First-principles data

Task: estimate the TASK result for an O vacancy near the interface of amorphous Al2O3 on bixbyite In2O3(001) (0.1 Å into the amorphous Al2O3 from interface 1, at a site bonded to 2 Al + 2 In) (remark: one site in one model; shallow levels aren't counted; a nearby site is lower; a lower state of another sort isn't counted; includes a wider rearrangement of the stack; a lower structure may be missing).
Answer: q_stable (E_F = E_VBM of bixbyite In₂O₃) 2 e and equilibrium charge state (E_F at the CBM of bixbyite-type In₂O₃) 0.00 e